DFT results

Formula, Case, Theory, Remark, Result
reaction CuI* → Cu* + I* on Al-terminated θ-CuAl2(001) precovered with 19.2 H per nm², slab cell with a surface area of 1.46 nm², optB88-vdW//rev-vdW-DF2, "the same calculation in rev-vdW-DF2 missed its lab check on clean surfaces' barriers; the layer rearranges into a higher form than its reference, and a lower one may exist; no saddle was found on the path", "activation energy along the proposed path, from the adsorbed reactant 0.68 eV; maximum energy along the proposed path relative to the separately adsorbed products 0.66 eV; maximum energy along the proposed reaction path, relative to the gas-phase reactant -2.59 eV; highest energy along the proposed pathway minus the clean-surface value, both relative to the gas phase 0.32 eV"
reaction NiCp(NO)* → Ni(NO)* + (Cp)* on Ni/Si-terminated NiSi(010) (axes b < a < c), -, RPBE//rev-vdW-DF2, "no saddle, and the path may rise further", "activation energy along the proposed path, from the adsorbed reactant 0.96 eV; maximum energy along the proposed reaction path, relative to the gas-phase reactant -0.37 eV"
the reaction Si2H6* → 2 SiH3* on Mo(110) precovered with 7.1 F per nm², 1.12 nm² cell, r2SCAN+rVV10//rev-vdW-DF2, "the same calculation in rev-vdW-DF2 missed its lab check on clean surfaces' barriers; the layer rearranges into a higher form than its reference, and a lower one may exist; an adsorbate has partly split; an adsorbed state may be short-lived; it may split as it lands; no saddle, and the path may rise further", "activation energy along the proposed path, from the adsorbed reactant 0.41 eV"
SiH4* → SiH3* + H* on the Si-terminated NbSi2(10-12) surface with 7.8 CH3O/nm² preadsorbed, slab cell with a surface area of 1.53 nm², rev-vdW-DF2, "this method missed its lab check on clean surfaces' barriers; the surface itself rearranges; an adsorbed state may be short-lived; it may split as it lands; the layer rearranges into a higher form than its reference, and a lower one may exist; no saddle was found on the path", "activation energy along the proposed path, from the adsorbed reactant 0.55 eV"
TiCl* → Ti* + Cl* on Al-terminated Al3Ti(110) with 5.7 Al(CH3)/nm² precoverage, slab cell with a surface area of 1.4 nm², r2SCAN+rVV10//rev-vdW-DF2, "the same calculation in rev-vdW-DF2 missed its lab check on clean surfaces' barriers; the layer has a lower arrangement that the search missed; the search may have missed a lower arrangement of the layer; no saddle, and the path may rise further", "activation energy along the proposed path, from the adsorbed reactant 1.04 eV"
the reaction H2* → 2 H* on Ru(0001) precovered with 3.1 Me-amd per nm², "1.59 nm² cell, Me-amd: N,N'-dimethylacetamidinate", rev-vdW-DF2, this method missed its lab check on clean surfaces' barriers; an adsorbed state may be short-lived; no saddle was found on the path, "activation energy along the proposed path, from the adsorbed reactant 0.04 eV"
reaction Al(C2H5)(dmap)* → Al(dmap)* + C2H5* on Al-terminated NiAl(100), dmap: 1-dimethylamino-2-propoxide, rev-vdW-DF2, "this method missed its lab check; the barrier may be far too high, as the path may not begin at the reactant's lowest pose; no saddle, as the path falls straight to the products", "activation energy along the proposed path, from the adsorbed reactant 0.25 eV"
the reaction Al(CH3)I* → Al(CH3)* + I* on Al-terminated D023-ZrAl3(110), -, r2SCAN+rVV10//rev-vdW-DF2, the same calculation in rev-vdW-DF2 missed its lab check; no saddle was found on the path; the top lies below the separated reactants or products, "activation energy along the proposed path, from the adsorbed reactant -0.07 eV"
N2O* dissociation to N2* and O* on the Rh(111) surface with 1.9 preadsorbed EtCp ligands per nm², slab cell with a surface area of 1.57 nm², r2SCAN+rVV10//rev-vdW-DF2, the same calculation in rev-vdW-DF2 missed its lab check on clean surfaces' barriers; no saddle was found on the path; the slab's lower magnetic state isn't used, "activation energy along the proposed path, from the adsorbed reactant 0.00 eV; maximum energy along the proposed path relative to the separately adsorbed products 2.34 eV; maximum energy along the proposed reaction path, relative to the gas-phase reactant -1.06 eV"
reaction Ni(CH2CHCH2)(Cp)* → Ni(Cp)* + CH2CHCH2* on Ni-terminated δ-Ni2Si(100) (axes b < a < c) precovered with 22.9 Ni per nm², slab cell with a surface area of 1.05 nm², optB88-vdW//rev-vdW-DF2, "the same calculation in rev-vdW-DF2 missed its lab check on clean surfaces' barriers; an adsorbate's ring lies on the surface, and has nearly left its metal; an adsorbed state may be short-lived; the barrier may be too high, as the path starts above the reactants' lowest state; the program warned about an electronic state; no saddle was found on the path", "activation energy along the proposed path, from the adsorbed reactant 0.24 eV"